Simulation summary

| Crystal | Space group | Case | Method | min. optical phonon freq. at Γ (imag. as negative) [1/cm] |
|---|---|---|---|---|
| ZnHgSeTe | P3m1 | +3% biaxial strain in the (001) plane, other dimensions held | Stillinger-Weber (force field) | 28.46 |